First-principles data

formula, space group, case, theory, result
MgHg2Zn3Se6, P3m1, -, DFT (r2SCAN), density 5.944 g/cm³; mean distance to the nearest neighbour 2.509 Å; lattice constant a 4.145 Å; lattice constant c 20.57 Å; mean distance from the Se site to its 4 nearest neighbours 2.553 Å
orthorhombic Ti4N3, No. 65, uniaxial strain ε = -1.5% along [010], DFT (PBEsol), volume 10.5 Å³/atom
InNi2Sn, P4/mmm, -, PET-OMat-S (machine-learned potential), shear modulus (Hill average) 24.52 GPa; Young's modulus (Hill average) 68.60 GPa; elastic constant C11 150.5 GPa; elastic constant C12 87.78 GPa; elastic constant C13 100.6 GPa; elastic constant C33 136.6 GPa
cubic MgAuAl, No. 216, -, SCAN, density of states within about 0.4 eV of the Fermi level 0.378 states/eV per atom
tetragonal Mo4CoP, No. 97, -, DFT (r2SCAN), volume 13.8 Å³/atom
trigonal VHf2S3Se3, No. 156, -, rVV10, lowest optical phonon at the zone centre (negative if imaginary) 20.13 cm⁻¹
CsAgCdO2, C2/m, -, CAM-B3LYP, calculated smallest direct gap 5.537 eV; shear modulus (Hill average) 9.94 GPa; Young's modulus (Hill average) 27.59 GPa; Poisson's ratio (Hill average) 0.388; longitudinal speed of sound in a polycrystal 3.011 km/s; transverse speed of sound in a polycrystal 1.287 km/s
Mg2AuIn, Cmmm, -, PET-OMat-S (machine-learned potential), shear modulus (Hill average) 18.72 GPa; Young's modulus (Hill average) 50.93 GPa; Poisson's ratio (Hill average) 0.360; longitudinal speed of sound in a polycrystal 3.402 km/s; transverse speed of sound in a polycrystal 1.589 km/s; elastic Debye temperature 195.7 K